{"formula": "the reaction CH3C(CH)(CH3)NH2* + O* → CH3C(C)(CH3)NH2* + OH* on Ru(0001)", "xc": "r2SCAN+rVV10//rev-vdW-DF2", "remark": "the same calculation in rev-vdW-DF2 missed its lab check", "activation barrier from the separately adsorbed reactants [eV]": 1.48}